Computed values

1. aqueous-phase [Ga(H2PO4)(H2O)5]2+, octahedral, singlet, ligand bound by 1 phosphoryl O, protonated at phosphoryl O ×2; ligand, in any protonation state: phosphate: B3LYP-D4/C-PCM with no outer waters maximum harmonic frequency ω_max 3792 cm^-1